Calculated properties

amorphous SiO2 with 1.4 free OH per nm², one impact of a neutral 50 eV Ar atom, incident along the normal, aimed at a point 0.1 Å from the highest Si atom, on a line that passes 1.28 Å from O at the top and 1.96 Å from H 0.1 Å above the top, slab at 0 K, at the moment of the greatest force on the projectile by r2SCAN+rVV10 on r2SCAN geometries (remark: not checked against measurements; one trajectory, not a mean; a learned potential made the glass) => potential energy V (zero for the slab at rest with the projectile far away) 23.96 eV
β-Si3N4(0001) with 6.0 F and 6.0 NH per nm², one impact of a neutral 50 eV Ar atom, incident along the normal, aimed at a point 0.1 Å from the highest Si atom, on a line that passes 0.93 Å from F 1.1 Å above the top and 0.10 Å from Si 0.1 Å below the top, slab at 0 K, at the moment of the greatest force on the projectile by r2SCAN (remark: not checked against measurements; one trajectory, not a mean) => potential energy V (zero for the slab at rest with the projectile far away) 18.96 eV
free sheet of graphene, one impact of a neutral 25 eV H atom, incident along the normal, on a line that passes 1.10 Å from C at the top and 1.11 Å from C at the top, slab at 0 K, at the moment of the greatest force on the projectile by RPBE on r2SCAN geometries (remark: not checked against measurements; one trajectory, not a mean) => potential energy V (zero for the slab at rest with the projectile far away) 3.08 eV
bare Ru(0001) slab, one impact of a neutral 5 eV O atom, normal incidence, impact parameter 0.77 Å to a topmost Ru and 1.30 Å to a second Ru 2.0 Å below the top, T = 0 K, at maximum force on the projectile by r2SCAN+rVV10 on r2SCAN geometries (remark: not checked against measurements; one trajectory, not a mean) => potential energy V (zero for the slab at rest with the projectile far away) 2.13 eV